Simulation summary

With HSE06 on r²SCAN geometries, we obtain for BAs (F-43m) at a substitutional C doping level of 5.7×10²⁰ cm⁻³ (B-site dopant fraction x = 1.56%) (neutral dopants in a periodic supercell, undoped r2SCAN lattice parameters, without SOC) (remark: this method missed its lab check) a computed electron-induced band gap change in the pristine host (jellium model, equal carrier density) of -0.019 eV, an electron optical effective mass (undoped host, same electron concentration, jellium background) of 0.323 m_0 and an unscreened plasma frequency of the undoped host with the same number of electrons in a jellium background of 1.56 eV.
Calculations on cubic BN (F-43m) with S on 6.25% of the N sites (5.3×10²¹ cm⁻³) (periodic array of neutral dopants, at the undoped r2SCAN lattice, no spin-orbit coupling) with LAK on r²SCAN geometries (remark: the same calculation in HSE06 missed its lab check) yield a computed electron-induced band gap change in the pristine host (jellium model, equal carrier density) of -0.099 eV, an electron optical effective mass (undoped host, same electron concentration, jellium background) of 0.482 m_0 and an unscreened plasma frequency of the undoped host with the same number of electrons in a jellium background of 3.90 eV.
Calculations on diamond (space group Fd-3m) doped with 3.12 at.% substitutional antimony on carbon sites (5.5×10²¹ atoms/cm³) (neutral dopants in a periodic supercell, undoped r2SCAN lattice parameters, without SOC) with TASK on r²SCAN geometries (remark: the same calculation in HSE06 missed its lab check) yield a computed electron-induced band gap change in the pristine host (jellium model, equal carrier density) of -0.037 eV, an electron optical effective mass (undoped host, same electron concentration, jellium background) of 0.435 m_0 and an unscreened plasma frequency of the undoped host with the same number of electrons in a jellium background of 4.19 eV.
Calculations on CdTe (F-43m) with Al on 6.25% of the Cd sites (9.0×10²⁰ cm⁻³) (periodic array of neutral dopants, at the undoped r2SCAN+rVV10 lattice, no spin-orbit coupling) with HSE06 on r²SCAN geometries (remark: this method missed its lab check) yield a computed electron-induced band gap change in the pristine host (jellium model, equal carrier density) of -0.076 eV.
With DFT (r2SCAN), we obtain for GaSb (F-43m) at a substitutional Ge doping level of 2.7×10²⁰ cm⁻³ (Sb-site dopant fraction x = 1.56%) (non-SOC calculation, ordered array of charge-neutral dopants, undoped r2SCAN+rVV10 cell parameters) (remark: the same calculation in HSE06 missed its lab check) a computed shift in band-gap energy when the undoped host is given as many holes, balanced by a uniform negative background charge of 0.000 eV, a blue shift of the absorption edge of the undoped host at the same hole concentration in jellium of 0.308 eV, an optical mass of the pristine host at the same hole density with compensating jellium of 0.305 m_0 and an unscreened ħω_p (undoped host, same hole concentration in jellium) of 1.12 eV.